First-principles data

Crystal & System & Functional & Remark & Result \\
\hline
elementary step Al(CH$_3$)$_3$* → Al(CH$_3$)$_2$* + CH$_3$* over the Al termination of Al$_3$Ta(110) in the presence of preadsorbed tantalum (17.9 atoms/nm²) & periodic surface cell of 1.4 square nanometres & RPBE//rev-vdW-DF2 & no saddle, as the path falls straight to the products & energy of the proposed path's top above the separately adsorbed products 1.13 eV; energy of the proposed path's top relative to the gas-phase reactant -1.54 eV \\
the reaction Si3H8* → SiH3SiH2SiH2* + H* on Si-terminated NbSi2(10-12) precovered with 16.9 Nb per nm² & 1.53 nm² cell & optB88-vdW//rev-vdW-DF2 & the same calculation in rev-vdW-DF2 missed its lab check on clean surfaces' barriers; the surface itself rearranges; the layer rearranges into a lower form than its reference; an adsorbed state may be short-lived; the layer is metastable; no saddle, as the path falls straight to the products; a reactant or product has no intact minimum; further bonds break past the saddle & energy of the proposed path's top above the separately adsorbed products 2.48 eV \\
Si$_3$H$_8$* → SiH$_3$SiH$_2$SiH$_2$* + H* on Co/Si-terminated CoSi(100) with 1.3 iPr-amd per nm² & 1.56 nm² cell, iPr-amd: N,N'-diisopropylacetamidinate & r2SCAN+rVV10//rev-vdW-DF2 & the same calculation in rev-vdW-DF2 missed its lab check on clean surfaces' barriers; no saddle, as the path falls straight to the products; the slab's lower magnetic state isn't used & energy of the proposed path's top above the separately adsorbed products 0.26 eV; energy of the proposed path's top relative to the gas-phase reactant -3.37 eV \\
the reaction SiH2I2* → SiH2I* + I* on Si-terminated tetragonal WSi2(112) precovered with 8.0 Cl per nm² & 1.24 nm² cell & optB88-vdW//rev-vdW-DF2 & the same calculation in rev-vdW-DF2 missed its lab check on clean surfaces' barriers; the surface itself rearranges; the layer rearranges into a higher form than its reference, and a lower one may exist; the layer has a lower arrangement that the search missed; counts from the reactant's rearranged layer; the top may be too high, as its layer is in a higher form than the reactant's; may include a further rebuilding of the surface; no saddle, and the path may rise further & energy of the proposed path's top above the separately adsorbed products 2.71 eV \\
conversion of one adsorbed H$_2$O$_2$ to 2 adsorbed OH species on the molybdenum (110) surface precovered by C$_6$H$_6$ at an areal density of 1.7 per nm² & periodic surface cell of 1.75 square nanometres & RPBE//rev-vdW-DF2 & no saddle, as the path falls straight to the products; a reactant or product has no intact minimum & energy of the proposed path's top above the separately adsorbed products 4.61 eV; energy of the proposed path's top relative to the gas-phase reactant -0.20 eV \\
Si$_2$H$_6$(ads) → SiH$_3$SiH$_2$(ads) + H(ads) on Rh(111) with 1.3 nm⁻² of preadsorbed hexafluoroacetylacetonate & 1.57 nm² cell, hfac: hexafluoroacetylacetonate & r2SCAN+rVV10//rev-vdW-DF2 & the same calculation in rev-vdW-DF2 missed its lab check on clean surfaces' barriers; no saddle was found on the path; the slab's lower magnetic state isn't used; further bonds break past the saddle & energy of the proposed path's top above the separately adsorbed products 3.46 eV; energy of the proposed path's top relative to the gas-phase reactant -0.24 eV \\